{"formula": "InGaZnO4 quenched into the amorphous state at 3 K ps⁻¹", "case": "O atom (bonded to 2 In and 2 Ga; 2.80 Å from the defect) at interstitial H (charge +1; as a hydroxyl; nearest metals Zn at 2.4 Å, In at 2.6 Å, In at 2.7 Å, In at 2.8 Å and In at 2.8 Å)", "xc": "LAK on r²SCAN geometries", "remark": "such values missed their lab check; a learned potential made the glass", "¹⁷O QCC (C_Q) [MHz]": -1.44}